In the lab, unstrained HfO2 (phase not stated) shows a band gap of 5.8 eV (approximate).
Task: estimate the DFT-r2SCAN result for hafnium dioxide (Pca2<sub>1</sub>) (+0.75% biaxial strain in the (001) plane).
Answer: computed bandgap 4.87 eV